pristine W(110), surface W atom (bonded to 10 W, and to Mo of the adsorbate; level with the adsorbate-free surface's top heavy atom; one of 2 alike) beside reacted MoCl5 (split into Cl2Mo (on W) and 3 × Cl (on W)), adsorbed at a surface density of 0.88 × 10¹⁴ per cm² by r2SCAN on r2SCAN+rVV10 geometries (remark: other products may be lower) -> net Bader charge of the tungsten atom in the ground state 0.06 e, W Bader charge (core-hole state, incl. hole charge) -0.57 e